Simulation summary

When N on S's site in Ag2InGaS4 (I-4) is calculated with r²SCAN with HSE06 band edges, the (0/1-) level relative to the valence band maximum is 0.76 eV and the (0/1-) level's depth below the conduction band minimum is 1.07 eV.

We ran DD-RSH-CAM on Se vacancy in TeSe (P1) (site 1a at 0.5 0.23 0.68) (remark: further charges may be stable) and found that its (2+/0) level relative to the valence band maximum is 0.39 eV, its (2+/0) level's depth below the conduction band minimum is 0.50 eV, its (0/1-) level relative to the valence band maximum is 0.41 eV, its (0/1-) level's depth below the conduction band minimum is 0.48 eV, its (1-/2-) level relative to the valence band maximum is 0.62 eV and its (1-/2-) level's depth below the conduction band minimum is 0.27 eV.

We ran HSE06 on a vacant zinc site in tetragonal ordered Cd0.2Zn0.8Se (I-4m2) (atomic position 4e: 0, 0, 0.39) (remark: further charges may be stable) and found that its (2+/0) level relative to the valence band maximum is 0.34 eV, its (2+/0) level's depth below the conduction band minimum is 1.77 eV, its (0/2-) level relative to the valence band maximum is 0.66 eV and its (0/2-) level's depth below the conduction band minimum is 1.45 eV.

We ran r²SCAN+rVV10 with HSE06 band edges on a lithium-on-strontium substitution in rock salt SrSe (remark: further charges may be stable) and found that its (0/1-) level relative to the valence band maximum is 0.50 eV and its (0/1-) level's depth below the conduction band minimum is 2.57 eV.

We ran r²SCAN with HSE06 band edges on a zirconium-on-yttrium substitution in YAB (YAl3(BO3)4) and found that its (1+/0) level relative to the valence band maximum is 4.74 eV, its (1+/0) level's depth below the conduction band minimum is 2.63 eV, its (0/1-) level relative to the valence band maximum is 6.46 eV, its (0/1-) level's depth below the conduction band minimum is 0.91 eV, its (1-/2-) level relative to the valence band maximum is 6.52 eV and its (1-/2-) level's depth below the conduction band minimum is 0.85 eV.

We ran HSE06 on O vacancy in SrBi6O4(PO4)4 (P-1) (site 2i at 0.32 0.91 0.9) and found that its (2+/0) level relative to the valence band maximum is 2.63 eV and its (2+/0) level's depth below the conduction band minimum is 2.30 eV.

We ran r²SCAN+rVV10 with HSE06 band edges on C on P's site in AsP (C2/m) (remark: further charges may be stable) and found that its (1+/1-) level relative to the valence band maximum is 0.21 eV and its (1+/1-) level's depth below the conduction band minimum is 0.06 eV.

We ran r²SCAN with HSE06 band edges on C on P's site in MgBeSi2P4 (I-4) (remark: further charges may be stable) and found that its (0/1-) level relative to the valence band maximum is 0.26 eV and its (0/1-) level's depth below the conduction band minimum is 1.71 eV.